According to rev-vdW-DF2, CH$_3$C(CH)CH$_2$(ads) → CH$_3$C(CH)CH(ads) + H(ads) on NiAl(110) with mixed Al/Ni termination (remark: this method missed its lab check) has an E$_{TS}$ − E$_{IS}$, with the adsorbed reactant as initial state of 0.64 eV.